crystal	space group	case	functional	remark	result
B4TaV	#191	in the unit cell of ScVB4	DFT-r2SCAN	-	avg. NN distance rNN 1.971 Å; ⟨d⟩ from the Ta site to its 12 NNs 2.468 Å
AuCuPd2V6	#38	uniaxially strained by -3% along [001]	DFT-r2SCAN	-	min. optical phonon freq. at Γ (imag. as negative) 63.17 cm-1
Cs4TlBr5	I4	-	MACE-MPA-0 (machine-learned potential)	-	V/N 47.9 Å³ per atom
C5Zr4	#87	in the unit cell of Ti4C5	DFT (LDA)	-	calculated Eg 0.00 eV
Ca4GaInIr2N2	#139	-	MACE-MPA-0 (machine-learned potential)	-	V/N 20.2 Å³ per atom
GaRh2Ta	#123	-	PET-MAD-S 1.6 (machine-learned potential)	-	Hill shear modulus 91.90 GPa; aggregate Young's modulus Y (VRH) 240.0 GPa; c11 339.7 GPa; c12 113.8 GPa; c13 157.7 GPa; c33 313.9 GPa
F6TlV	#166	-	DFT-PBEsol	-	ΘD (elastic) 160.7 K
GeTi2	#140	in the unit cell of Hf2Ge	PET-MAD-S 1.6 (machine-learned potential)	-	min. optical phonon freq. at Γ (imag. as negative) 89.78 cm-1
Cu2FeI4	#121	-	LDA+U	-	largest on-site spin moment 3.648 μ_B
Au6CoFe2Zr3	#12	-	DFT-PBEsol	-	average DOS within approximately ±0.4 eV of the Fermi level 0.700 states/eV per atom; Hill shear modulus 63.19 GPa; aggregate Young's modulus Y (VRH) 170.2 GPa; Hill-averaged Poisson ratio 0.346; longitudinal wave speed cL in a polycrystal 4.369 km s⁻¹; transverse wave speed cT in a polycrystalline solid 2.119 km s⁻¹
Ti4NO	P2/m	-	PBEsol+DMFT	-	calculated Eg 0.00 eV
TiNBr	R-3m	on the lattice of ZrNBr	DFT (LDA)	-	min. optical phonon freq. at Γ (imag. as negative) 84.32 cm-1
InAl2P2As	P3m1	-	DFT-PBEsol	-	CBM effective mass 0.34 m0
LaZnCd	P63/mmc	-	WC	-	average DOS within approximately ±0.4 eV of the Fermi level 0.884 states/eV per atom
AuLiZr2	#123	-	DFT-PBEsol	-	V/N 18.3 Å³ per atom
TiTa2N	P4/nmm	-	DFT-r2SCAN	-	ΔHf -0.88 eV/atom
As3Ga7P2Sb2	#160	-	DFT-PBEsol	-	Hill shear modulus 38.41 GPa; aggregate Young's modulus Y (VRH) 96.37 GPa; c11 120.7 GPa; c12 41.46 GPa; c13 32.36 GPa; c33 135.8 GPa
Ga2Al2As2PSb	P2	-	DFT-r2SCAN	-	CBM effective mass 0.14 m0
CdZn2SeTe2	P2	+1.2% uniaxial strain along [010]	DFT-r2SCAN	-	V/N 25.9 Å³ per atom
CeOsSi3	#107	-	optPBE-vdW	-	V/N 18.0 Å³ per atom
LaLuPt2	Amm2	-	DFT-PBEsol	-	ΔHf -1.14 eV/atom
BiBr6CsNa2	#146	-	PET-MAD-S 1.6 (machine-learned potential)	-	V/N 35.3 Å³ per atom
AgCuGeHgSe4	#82	-0.5% biaxial strain parallel to (100)	DFT-PBEsol	-	strain-induced change in total energy 0.192 meV atom⁻¹; direction-averaged in-plane stress σip (positive for tension) -0.260 GPa
F6KRh	#148	10 GPa	PET-OMat-S (machine-learned potential)	-	min. optical phonon freq. at Γ (imag. as negative) 136.8 cm-1
AgLa2Mg	#225	-	PBEsol+SOC	-	average DOS within approximately ±0.2 eV of the Fermi level 1.286 states/eV per atom; mean Fermi velocity ⟨vF⟩ 2.915 10⁵ m/s
C5Nb2Si2Zr	#160	-	DFT-r2SCAN	without LO-TO splitting	highest-frequency Γ mode without LO–TO splitting 816 cm-1
CMgNiRh2	#123	-2.4% biaxial strain parallel to (110)	DFT-HSE06	-	average DOS within approximately ±0.2 eV of the Fermi level 0.077 states/eV per atom; strain-induced change in total energy 17.41 meV atom⁻¹; direction-averaged in-plane stress σip (positive for tension) -9.814 GPa
AlCoGe	#129	+1% biaxial strain parallel to (110)	DFT (LDA)	-	average DOS within approximately ±0.2 eV of the Fermi level 0.546 states/eV per atom; spin polarisation of the electronic states near the Fermi level 9.75 %; largest on-site spin moment 0.378 μ_B
AgOTe	#1	under biaxial strain of -3% in the (001) plane, other dimensions fixed	DFT-r2SCAN	-	εs 15.0
Co4S3OCl4	P3m1	on the lattice of Ir4S3OCl4	DFT (LDA)	-	largest on-site spin moment 0.000 μ_B
Sb2Sn2Te5	#164	-	DFT (LDA)	without LO-TO splitting	highest-frequency Γ mode without LO–TO splitting 161 cm-1
Ga2In3P2Sb3	#160	uniaxially strained by +1% along [0001]	DFT (LDA)	-	V/N 28.0 Å³ per atom